Calculated properties

Within GGA-PBEsol, B2 platinum manganese (remark: not the ground state) is found to have a net moment of 2.19 μB/atom.